DFT results

With HSE06+SOC, we obtain for the In0.1875Al0.6875Ga0.125As–AlAsP (18.75% P) heterointerface on a (001) GaAs substrate a conduction band offset ΔEc (positive if lower in the first layer) of -0.208 eV, a valence band offset ΔEv (positive if lower in the second layer) of 0.324 eV, a theoretical Eg(first layer) of 1.84 eV and a theoretical Eg(second layer) of 1.96 eV.
With HSE06+SOC, we obtain for the In0.125Ga0.875As0.8125Sb0.1875–InAlP (68.75% In) heterointerface on a (001) InP substrate a conduction band offset ΔEc (positive if lower in the first layer) of 0.545 eV, a valence band offset ΔEv (positive if lower in the second layer) of 0.705 eV, a theoretical Eg(first layer) of 0.585 eV and a theoretical Eg(second layer) of 1.83 eV.
Calculations on the InAlSb (18.75% In)–AlSb heterointerface on a (110) InAs substrate with HSE06+SOC yield a conduction band offset ΔEc (positive if lower in the first layer) of 0.0925 eV, a valence band offset ΔEv (positive if lower in the second layer) of 0.163 eV, a theoretical Eg(first layer) of 1.11 eV and a theoretical Eg(second layer) of 1.36 eV.
Calculations on the PbHfO3–PbTiO3 heterointerface on a (001) KTaO3 substrate with a dielectric-dependent hybrid+SOC (remark: this method failed a lab check: barrier for electrons) yield a conduction band offset ΔEc (positive if lower in the first layer) of -0.377 eV.
With HSE06+SOC, we obtain for the InAsP (50% P)–InAlAs (75% In) heterointerface on a (001) InP substrate a conduction band offset ΔEc (positive if lower in the first layer) of 0.113 eV, a valence band offset ΔEv (positive if lower in the second layer) of -0.0694 eV, a theoretical Eg(first layer) of 0.834 eV and a theoretical Eg(second layer) of 0.878 eV.
With HSE06+SOC, we obtain for the AlAs–InP heterointerface on a (001) In0.48Ga0.52As substrate a conduction band offset ΔEc (positive if lower in the first layer) of -0.318 eV, a valence band offset ΔEv (positive if lower in the second layer) of 0.0316 eV, a theoretical Eg(first layer) of 1.68 eV and a theoretical Eg(second layer) of 1.39 eV.
With HSE06+SOC, we obtain for In0.875Ga0.125As/In0.8125Al0.0625Ga0.125As on In0.875Al0.125As(001) a conduction band offset ΔEc (positive if lower in the first layer) of 0.0843 eV, a valence band offset ΔEv (positive if lower in the second layer) of 0.0251 eV, a theoretical Eg(first layer) of 0.338 eV and a theoretical Eg(second layer) of 0.448 eV.
Calculations on the CdSe–HgCdSe (56.25% Hg) heterointerface on a (001) CdSe substrate with HSE06+SOC yield a conduction band offset ΔEc (positive if lower in the first layer) of -0.655 eV, a valence band offset ΔEv (positive if lower in the second layer) of -0.330 eV, a theoretical Eg(first layer) of 1.39 eV and a theoretical Eg(second layer) of 0.403 eV.
Calculations on the In0.5Al0.1875Ga0.3125P0.875Sb0.125–Al0.8125Ga0.1875P0.75Sb0.25 heterointerface on a (001) GaAs substrate with HSE06+SOC yield a conduction band offset ΔEc (positive if lower in the first layer) of -0.186 eV, a valence band offset ΔEv (positive if lower in the second layer) of 0.0845 eV, a theoretical Eg(first layer) of 1.63 eV and a theoretical Eg(second layer) of 1.53 eV.
Calculations on the InAs–InP heterointerface on a (110) InAs0.5P0.5 substrate with HSE06+SOC yield a conduction band offset ΔEc (positive if lower in the first layer) of 0.326 eV, a valence band offset ΔEv (positive if lower in the second layer) of 0.446 eV, a theoretical Eg(first layer) of 0.359 eV and a theoretical Eg(second layer) of 1.13 eV. When the interface of InP with InAs is measured, the conduction band offset is 0.5 eV (InP's edge is the higher).
Calculations on the GaSb–In0.1875Al0.125Ga0.6875Sb heterointerface on a (001) InP0.6875Sb0.3125 substrate with HSE06+SOC yield a conduction band offset ΔEc (positive if lower in the first layer) of 0.0288 eV, a valence band offset ΔEv (positive if lower in the second layer) of -0.0173 eV, a theoretical Eg(first layer) of 0.610 eV and a theoretical Eg(second layer) of 0.622 eV.
Calculations on the GaAsP (18.75% P)–InAlAs (25% In) heterointerface on a (001) GaAs substrate with HSE06+SOC yield a conduction band offset ΔEc (positive if lower in the first layer) of 0.0798 eV, a valence band offset ΔEv (positive if lower in the second layer) of 0.252 eV, a theoretical Eg(first layer) of 1.46 eV and a theoretical Eg(second layer) of 1.79 eV.
With HSE06+SOC, we obtain for Cd0.3125Mg0.6875S/Al0.4375Ga0.5625As on Ge(110) (remark: this method failed a lab check: barrier for electrons) a conduction band offset ΔEc (positive if lower in the first layer) of 0.382 eV.
With HSE06+SOC, we obtain for In0.0625Ga0.9375As/Al0.0625Ga0.9375As0.5625Sb0.4375 on GaAs(001) a conduction band offset ΔEc (positive if lower in the first layer) of 0.266 eV, a valence band offset ΔEv (positive if lower in the second layer) of -0.531 eV, a theoretical Eg(first layer) of 1.19 eV and a theoretical Eg(second layer) of 0.927 eV.
With HSE06+SOC, we obtain for the In0.6875Al0.3125As0.125Sb0.875–AlGaSb (37.5% Al) heterointerface on a (001) Al0.375Ga0.625Sb substrate a conduction band offset ΔEc (positive if lower in the first layer) of 0.275 eV, a valence band offset ΔEv (positive if lower in the second layer) of 0.143 eV, a theoretical Eg(first layer) of 0.631 eV and a theoretical Eg(second layer) of 1.05 eV.
With a dielectric-dependent hybrid+SOC, we obtain for the PbZr0.25Ti0.75O3–PbSnO3 heterointerface on a (001) KTaO3 substrate (remark: this method failed a lab check: barrier for electrons) a conduction band offset ΔEc (positive if lower in the first layer) of 0.230 eV.
Calculations on the In0.4375Al0.375Ga0.1875P–GaAsP (56.25% P) heterointerface on a (001) GaAs substrate with HSE06+SOC yield a conduction band offset ΔEc (positive if lower in the first layer) of 0.0950 eV, a valence band offset ΔEv (positive if lower in the second layer) of -0.536 eV, a theoretical Eg(first layer) of 2.15 eV and a theoretical Eg(second layer) of 1.71 eV.
With HSE06+SOC, we obtain for the InGaP (50% In)–In0.3125Al0.375Ga0.3125P heterointerface on a (001) GaAs substrate a conduction band offset ΔEc (positive if lower in the first layer) of -0.0463 eV, a valence band offset ΔEv (positive if lower in the second layer) of 0.167 eV, a theoretical Eg(first layer) of 1.94 eV and a theoretical Eg(second layer) of 2.06 eV.
Calculations on the In0.25Ga0.75As0.8125P0.1875–GaAs heterointerface on a (001) GaAs substrate with HSE06+SOC yield a conduction band offset ΔEc (positive if lower in the first layer) of 0.132 eV, a valence band offset ΔEv (positive if lower in the second layer) of 0.00669 eV, a theoretical Eg(first layer) of 1.17 eV and a theoretical Eg(second layer) of 1.30 eV.
With HSE06+SOC, we obtain for GaAs/InP on In0.875Ga0.125P(001) a conduction band offset ΔEc (positive if lower in the first layer) of 0.0514 eV, a valence band offset ΔEv (positive if lower in the second layer) of 0.509 eV, a theoretical Eg(first layer) of 0.839 eV and a theoretical Eg(second layer) of 1.40 eV. In the lab, the interface of InP with GaAs shows a conduction band offset of 0.43 eV (in size).
With HSE06+SOC, we obtain for ZnSe/ZnS on Zn0.4375Mg0.5625S(001) a conduction band offset ΔEc (positive if lower in the first layer) of 0.186 eV, a valence band offset ΔEv (positive if lower in the second layer) of 0.638 eV, a theoretical Eg(first layer) of 2.33 eV and a theoretical Eg(second layer) of 3.16 eV.
With HSE06+SOC, we obtain for the AlN–GaN heterointerface on a (0001) Al0.25Ga0.75N substrate a conduction band offset ΔEc (positive if lower in the first layer) of -1.37 eV, a theoretical Eg(first layer) of 5.22 eV and a theoretical Eg(second layer) of 3.26 eV. As measured, the interface of GaN with AlN has a conduction band offset of 2.05 eV (in size, along [0001]).
With HSE06+SOC, we obtain for the InGaSb (31.25% In)–GaSb heterointerface on a (001) In0.3125Ga0.6875Sb substrate a conduction band offset ΔEc (positive if lower in the first layer) of 0.0824 eV, a valence band offset ΔEv (positive if lower in the second layer) of -0.0682 eV, a theoretical Eg(first layer) of 0.282 eV and a theoretical Eg(second layer) of 0.296 eV.
With HSE06+SOC, we obtain for the GaSb–In0.8125Ga0.1875As0.8125Sb0.1875 heterointerface on a (001) GaSb substrate a conduction band offset ΔEc (positive if lower in the first layer) of -0.846 eV, a valence band offset ΔEv (positive if lower in the second layer) of 0.404 eV, a theoretical Eg(first layer) of 0.589 eV and a theoretical Eg(second layer) of 0.148 eV.
Calculations on GaAs0.0625Sb0.9375/InAs on GaSb(001) with HSE06+SOC yield a conduction band offset ΔEc (positive if lower in the first layer) of -0.788 eV, a valence band offset ΔEv (positive if lower in the second layer) of 0.550 eV, a theoretical Eg(first layer) of 0.500 eV and a theoretical Eg(second layer) of 0.263 eV.
With HSE06+SOC, we obtain for the ZnCdSe (12.5% Zn)–Cd0.375Mg0.625S0.125Se0.875 heterointerface on a (001) Zn0.25Cd0.75Se substrate a conduction band offset ΔEc (positive if lower in the first layer) of 0.646 eV, a valence band offset ΔEv (positive if lower in the second layer) of 0.533 eV, a theoretical Eg(first layer) of 1.44 eV and a theoretical Eg(second layer) of 2.62 eV.
Calculations on Si0.34375Ge0.65625/Si0.75Ge0.25 on Si0.75Ge0.25(001) with HSE06+SOC yield a conduction band offset ΔEc (positive if lower in the first layer) of -0.191 eV, a valence band offset ΔEv (positive if lower in the second layer) of 0.422 eV, a theoretical Eg(first layer) of 0.789 eV and a theoretical Eg(second layer) of 1.02 eV.
With HSE06+SOC, we obtain for In0.375Ga0.625P/In0.5625Al0.4375P on GaAs(001) a conduction band offset ΔEc (positive if lower in the first layer) of 0.00264 eV, a valence band offset ΔEv (positive if lower in the second layer) of 0.249 eV, a theoretical Eg(first layer) of 1.95 eV and a theoretical Eg(second layer) of 2.20 eV.
Calculations on the ZnCdSe (25% Zn)–Cd0.625Mg0.375S0.6875Se0.25Te0.0625 heterointerface on a (001) InP substrate with HSE06+SOC yield a conduction band offset ΔEc (positive if lower in the first layer) of 0.343 eV, a valence band offset ΔEv (positive if lower in the second layer) of 0.492 eV, a theoretical Eg(first layer) of 1.51 eV and a theoretical Eg(second layer) of 2.34 eV.
With HSE06+SOC, we obtain for the InAlAs (37.5% In)–GaAsSb (18.75% Sb) heterointerface on a (001) GaAs substrate a conduction band offset ΔEc (positive if lower in the first layer) of -0.201 eV, a valence band offset ΔEv (positive if lower in the second layer) of -0.525 eV, a theoretical Eg(first layer) of 1.72 eV and a theoretical Eg(second layer) of 0.989 eV.
With HSE06+SOC, we obtain for the GaSb–Al0.6875Ga0.3125As0.4375Sb0.5625 heterointerface on a (001) GaSb substrate a conduction band offset ΔEc (positive if lower in the first layer) of 0.169 eV, a valence band offset ΔEv (positive if lower in the second layer) of 0.427 eV, a theoretical Eg(first layer) of 0.589 eV and a theoretical Eg(second layer) of 1.19 eV.
Calculations on the InGaAs (93.75% In)–In0.3125Al0.5Ga0.1875As heterointerface on a (001) InP substrate with HSE06+SOC yield a conduction band offset ΔEc (positive if lower in the first layer) of 0.726 eV, a valence band offset ΔEv (positive if lower in the second layer) of 0.326 eV, a theoretical Eg(first layer) of 0.346 eV and a theoretical Eg(second layer) of 1.40 eV.